First-principles data

According to DFT (PBEsol), InAl3Sb3As (space group P3m1) (-1% biaxial strain in the (11-20) plane) has a strain-induced change in total energy of 1.756 meV atom⁻¹ and a mean in-plane stress σ∥ (positive = tensile) of -0.993 GPa.
According to DFT-LDA, perovskite rubidium calcium hydride (+0.8% biaxial strain parallel to (001)) has an average electron effective mass of 0.49 m0.
According to r2SCAN meta-GGA, C₁₆H₂₈N₂O₂Zn (space group #5) (remark: doubtful: it includes the strain energy of another functional's geometry) has a formation energy of -0.3 eV/atom.
At the rVV10 level, WMoNb₂V₄S₁₆ (space group #38) shows a formation energy of -1.0 eV/atom.
According to DFT (PBEsol), Ni2AgAl4 (space group R-3m) has a DOS within ~0.2 eV of EF of 0.439 states/eV per atom, a Hill-averaged shear modulus GH of 25.09 GPa, an aggregate Young's modulus Y (VRH) of 69.57 GPa, a C11 of 114.5 GPa, a C12 of 92.67 GPa and a C13 of 83.56 GPa.
At the DFT (PBEsol) level, Ge2N2O (space group Cmc21) (-2% uniaxial strain along [010]) shows a static k value of 8.
At the mBJ level, Pb₂CaO₅ (space group #15) (remark: doubtful) shows a hole conductivity effective mass (directional harmonic mean) of 1.807 m0.
According to DFT-LDA, RuCrTi₂ (space group #225) (remark: doubtful) has an average volume per atom of 13 Å^3/atom.